First-principles data

With vdW-DF3-opt2, we obtain for a (001) surface slab of GaHg2CsSe4 (with a thickness of about 9 Å, orientation given in the ordered crystal's own axes) an ionisation energy of 5.7 eV. Calculations on an atomically thin sheet of VHf2S4Se2 in C2/m (1L) with HSEsol yield a maximum site-projected spin moment of 1.127 μ_B. With DFT (r2SCAN), we obtain for a niobium-for-uranium substitution in UNa4O5 in I4/m (on 1 of 4 sublattice sites) (remark: doubtful) a ΔE_sub of 4.9 eV. With r²SCAN+rVV10, we obtain for neutral carbon at an interstitial site in Cr2Mo3N5 in P-6m2 (40-atom supercell, elemental reference states) a formation energy of 4.0 eV.